Computed values

r2SCAN gives GaN (wurtzite), Mg content 4.17% and Sn content 4.17% of cation sites (stress-free, one quasi-random Ga44Mg2Sn2N48 cell, single domain) (remark: not checked against measurements) an elastic constant C11 of 346 GPa, an elastic constant C12 of 129 GPa, an elastic constant C13 of 94 GPa, an elastic constant C33 of 377 GPa and an elastic constant C44 of 93 GPa. r2SCAN+rVV10 gives scandium-doped HfO2 in the polar Pca2_1 phase, Sc on 12.5% of cation sites with compensating V_O on 3.12% of O sites ((111) film at +2% biaxial strain, one quasi-random Hf28Sc4O62 cell, single domain, axis 1 the long one and 3 along the polarization as counted from fluorite) (remark: not checked against measurements) an elastic constant C11 of 324 GPa, an elastic constant C22 of 373 GPa, an elastic constant C33 of 369 GPa, an elastic constant C23 of 111 GPa, an elastic constant C13 of 79 GPa and an elastic constant C12 of 119 GPa. HSE06 gives wurtzite AlN with Si on 6.25% of the cation sites and compensating vacancies on 2.08% of the cation sites (stress-free, one quasi-random Al44Si3N48 cell, single domain) (remark: not checked against measurements) an elastic constant C11 of 396 GPa, an elastic constant C12 of 136 GPa, an elastic constant C13 of 106 GPa, an elastic constant C33 of 370 GPa and an elastic constant C44 of 119 GPa. r2SCAN gives polar orthorhombic (Pca21) Hf0.5Zr0.5O2 with Pb on 9.38% of the cation sites and compensating vacancies on 4.69% of the O sites (stress-free, one quasi-random Zr15Hf14Pb3O61 cell, single domain, axis 1 the long one and 3 along the polarization as counted from fluorite) (remark: not checked against measurements) an elastic constant C11 of 290 GPa, an elastic constant C22 of 292 GPa, an elastic constant C33 of 314 GPa, an elastic constant C23 of 91 GPa, an elastic constant C13 of 82 GPa and an elastic constant C12 of 100 GPa. PBEsol predicts that GaN (wurtzite), Zn content 16.7% and Hf content 16.7% of cation sites (stress-free, one quasi-random Ga32Zn8Hf8N48 cell, single domain) (remark: not checked against measurements) has an elastic constant C11 of 283 GPa, an elastic constant C12 of 130 GPa, an elastic constant C13 of 112 GPa, an elastic constant C33 of 259 GPa and an elastic constant C44 of 73 GPa. r2SCAN+rVV10 gives polar orthorhombic (Pca21) ZrO2 with La on 3.12% of the cation sites and F on 1.56% of the anion sites (stress-free, one quasi-random Zr31LaO63F cell, single domain, axis 1 the long one and 3 along the polarization as counted from fluorite) (remark: not checked against measurements) an elastic constant C11 of 358 GPa, an elastic constant C22 of 378 GPa, an elastic constant C33 of 361 GPa, an elastic constant C23 of 126 GPa, an elastic constant C13 of 107 GPa and an elastic constant C12 of 143 GPa. r2SCAN+rVV10 predicts that AlN (wurtzite), Ca content 8.33% and Ti content 8.33% of cation sites ((0001) film at -3% biaxial strain, one quasi-random Al40Ca4Ti4N48 cell, single domain) (remark: not checked against measurements) has an elastic constant C11 of 378 GPa, an elastic constant C12 of 174 GPa, an elastic constant C13 of 125 GPa, an elastic constant C33 of 372 GPa and an elastic constant C44 of 86 GPa. HSE06 predicts that chromium-doped Hf0.5Zr0.5O2 in the polar Pca2_1 phase, Cr on 18.8% of cation sites with compensating V_O on 4.69% of O sites (stress-free, one quasi-random Hf13Zr13Cr6O61 cell, single domain, axis 1 the long one and 3 along the polarization as counted from fluorite) (remark: not checked against measurements) has an elastic constant C11 of 230 GPa, an elastic constant C22 of 353 GPa, an elastic constant C33 of 312 GPa, an elastic constant C23 of 101 GPa, an elastic constant C13 of 45 GPa and an elastic constant C12 of 103 GPa. r2SCAN predicts that the polar Pca2₁ phase of Hf0.5Zr0.5O2 with 12.5 cat.% In and 12.5 cat.% Nb (stress-free, one quasi-random Hf12Zr12In4Nb4O64 cell, single domain, axis 1 the long one and 3 along the polarization as counted from fluorite) (remark: not checked against measurements) has an elastic constant C11 of 279 GPa, an elastic constant C22 of 371 GPa, an elastic constant C33 of 366 GPa, an elastic constant C23 of 121 GPa, an elastic constant C13 of 74 GPa and an elastic constant C12 of 107 GPa. LDA predicts that polar orthorhombic (Pca21) Hf0.5Zr0.5O2 with Ce on 6.25% of the cation sites ((001) film at +3% biaxial strain, one quasi-random Hf15Zr15Ce2O64 cell, single domain, axis 1 the long one and 3 along the polarization as counted from fluorite) (remark: not checked against measurements) has an elastic constant C11 of 233 GPa, an elastic constant C22 of 353 GPa, an elastic constant C33 of 326 GPa, an elastic constant C23 of 109 GPa, an elastic constant C13 of 75 GPa and an elastic constant C12 of 67 GPa. r2SCAN+rVV10 gives gadolinium-doped HfO2 in the polar Pca2_1 phase, Gd on 6.25% of cation sites with compensating V_O on 1.56% of O sites (stress-free, one quasi-random Hf30Gd2O63 cell, single domain, axis 1 the long one and 3 along the polarization as counted from fluorite) (remark: not checked against measurements) an elastic constant C11 of 384 GPa, an elastic constant C22 of 392 GPa, an elastic constant C33 of 386 GPa, an elastic constant C23 of 128 GPa, an elastic constant C13 of 117 GPa and an elastic constant C12 of 151 GPa. r2SCAN+rVV10 gives GaN (wurtzite), Mg content 16.7% and Zr content 16.7% of cation sites ((0001) film at -2% biaxial strain, one quasi-random Ga32Mg8Zr8N48 cell, single domain) (remark: not checked against measurements) an elastic constant C11 of 300 GPa, an elastic constant C12 of 150 GPa, an elastic constant C13 of 118 GPa, an elastic constant C33 of 290 GPa and an elastic constant C44 of 68 GPa. LDA predicts that polar orthorhombic (Pca21) ZrO2 with Ge on 12.5% of the cation sites, with the dopants filling adjacent cation planes in turn, normal to the polar phase's a axis (stress-free, Zr28Ge4O64 cell, single domain, axis 1 the long one and 3 along the polarization as counted from fluorite) (remark: not checked against measurements) has an elastic constant C11 of 359 GPa, an elastic constant C22 of 364 GPa, an elastic constant C33 of 365 GPa, an elastic constant C23 of 131 GPa, an elastic constant C13 of 120 GPa and an elastic constant C12 of 150 GPa. LDA gives wurtzite Al0.75Sc0.25N containing 8.33 at.% lanthanum relative to total cations ((0001) film at +1% biaxial strain, one quasi-random Al32Sc12La4N48 cell, single domain) (remark: not checked against measurements) an elastic constant C11 of 259 GPa, an elastic constant C12 of 139 GPa, an elastic constant C13 of 124 GPa, an elastic constant C33 of 203 GPa and an elastic constant C44 of 85 GPa. r2SCAN+rVV10 predicts that wurtzite ZnO with Mg on 16.7% of the cation sites ((0001) film at +1% biaxial strain, one quasi-random Zn40Mg8O48 cell, single domain) (remark: not checked against measurements) has an elastic constant C11 of 206 GPa, an elastic constant C12 of 124 GPa, an elastic constant C13 of 111 GPa, an elastic constant C33 of 188 GPa and an elastic constant C44 of 42 GPa. r2SCAN gives gadolinium-doped Hf0.5Zr0.5O2 in the polar Pca2_1 phase, Gd on 6.25% of cation sites with compensating V_O on 1.56% of O sites ((001) film at 0% biaxial strain, one quasi-random Hf15Zr15Gd2O63 cell, single domain, axis 1 the long one and 3 along the polarization as counted from fluorite) (remark: not checked against measurements) an elastic constant C11 of 350 GPa, an elastic constant C22 of 380 GPa, an elastic constant C33 of 378 GPa, an elastic constant C23 of 125 GPa, an elastic constant C13 of 107 GPa and an elastic constant C12 of 137 GPa.